First-principles data

crystal	system	functional	remark	bond dissociation energy at 0 K [eV]
SbCl$_{3}$·NC5H5 → SbCl$_{2}$·NC5H5 + Cl, isolated molecules	py: pyridine	B2GP-PLYP-D3(BJ)//ωB97X-D3(BJ)	not checked against measurements	3.44
gas-phase dissociation Cu(hfac)2 → Cu(hfac) + hfac	hfac: hexafluoroacetylacetonato	ωB97M-V//ωB97X-D3(BJ)	not checked against measurements	3.15
dissociation of gaseous Pd(O$_{2}$CH)$_{2}$ into Pd(O$_{2}$CH) and O$_{2}$CH	-	CCSD(T)//ωB97X-D3(BJ)	not checked against measurements	3.66
the gas-phase dissociation TaCl4(Me-amd) → TaCl3(Me-amd) + Cl	Me-amd: N,N'-dimethylacetamidinato	PBE0-D3(BJ)//ωB97X-D3(BJ)	not checked against measurements	3.89
gas-phase dissociation GaF3(SMe2) → GaF3 + Me2S	-	CCSD(T)//ωB97X-D3(BJ)	not checked against measurements	1.32
the gas-phase dissociation MgCp(OSiMe3) → MgCp + OSiMe3	-	r2SCAN-D4//ωB97X-D3(BJ)	not checked against measurements	4.76
gas-phase dissociation TaCl4(OMe) → TaCl4 + OCH3	-	CCSD(T)//ωB97X-D3(BJ)	not checked against measurements	4.18
gas-phase dissociation NbCl5(NMe3) → NbCl4(NMe3) + Cl	-	r2SCAN-D4//ωB97X-D3(BJ)	not checked against measurements	2.98
gas-phase dissociation Co(tBu-dad)2 → Co(tBu-dad) + tBu-dad	tBu-dad: 1,4-di-tert-butyl-1,4-diazabutadiene	ωB97M-V//ωB97X-D3(BJ)	not checked against measurements; spin-contaminated; a ground state's spin is unsure	3.41
gas-phase dissociation BMe2(hfac) → BMe2 + hfac	hfac: hexafluoroacetylacetonato	B2GP-PLYP-D3(BJ)//ωB97X-D3(BJ)	not checked against measurements	5.72
the gas-phase dissociation Co(OAc)3 → Co(OAc)2 + OAc	-	r2SCAN-D4//ωB97X-D3(BJ)	not checked against measurements	2.67
the gas-phase dissociation BCl2(acac) → BCl(acac) + Cl	acac: acetylacetonato	CCSD(T)//ωB97X-D3(BJ)	not checked against measurements	3.29